HSE06 on r2SCAN geometries predicts that a Ga atom (bonded to 4 O; 3.42 Å from the defect) at an O vacancy with one H 2.8 Å away (charge -1; as H on metal; the missing O was bonded to 2 Ga and 1 Zn; the metals nearest to the vacant site are Ga at 1.5 Å, Ga at 1.5 Å, Zn at 2.6 Å, Ga at 3.5 Å and Zn at 3.5 Å) in amorphous ternary oxide containing gallium and zinc in a mole ratio of 2 to 1 (remark: such values missed their lab check; a learned potential made the glass; metals trap two of the electrons) has a gallium-71 quadrupolar coupling C_Q of -22.0 MHz.
HSE06 on r2SCAN geometries predicts that a Ga atom (bonded to 6 O at 1.87 to 2.19 Å) in amorphous ternary oxide containing gallium and zinc in a mole ratio of 5 to 1 (pristine, quenched model 8) (remark: such values missed their lab check; a learned potential made the glass) has a gallium-71 quadrupolar coupling C_Q of -18.3 MHz.
LAK on r2SCAN geometries predicts that a Ga atom (bonded to 6 O; 3.53 Å from the defect) at an O vacancy holding one H (charge +1; as H on metal; the missing O was bonded to 3 Ga; nearest metals Ga at 1.6 Å, Ga at 2.8 Å, Ga at 3.0 Å, Ga at 3.1 Å and Ga at 3.3 Å) in Ga2O3 (amorphous) (remark: such values missed their lab check; a learned potential made the glass) has a gallium-71 quadrupolar coupling C_Q of -22.5 MHz.
HSE06 on r2SCAN geometries gives a Ga atom (bonded to 4 O; 2.38 Å from the defect) at an O vacancy (charge +2; the missing O was bonded to 3 Ga; nearest metals Ga at 2.1 Å, Ga at 2.4 Å, Ga at 3.0 Å, Ga at 3.1 Å and Ga at 3.6 Å) in amorphous ternary oxide containing indium and gallium in a mole ratio of 1 to 5 (remark: such values missed their lab check; a learned potential made the glass; includes a lasting rearrangement of the glass) a gallium-71 quadrupolar coupling C_Q of -24.3 MHz.
LAK on r2SCAN geometries gives a Ga atom (with a share of the trapped electrons; neighbours O at 1.84 and 1.84 Å; H at 1.79 Å; nearest metal Ga at 2.31 Å; 1.44 Å from the defect) at an O vacancy holding one H (charge -1; as H on metal; the missing O was bonded to 2 Ga and 1 Zn; nearest metals Ga at 1.4 Å, Ga at 2.0 Å, Zn at 2.0 Å, Ga at 3.3 Å and Ga at 3.5 Å) in amorphous Ga-Zn oxide (Ga:Zn = 1:1) (remark: such values missed their lab check; a learned potential made the glass; metals trap two of the electrons; includes a lasting rearrangement of the glass; the sign means little, as η is near 1) a gallium-71 quadrupolar coupling C_Q of 33.3 MHz and an asymmetry η_Q of the quadrupole coupling tensor of 1.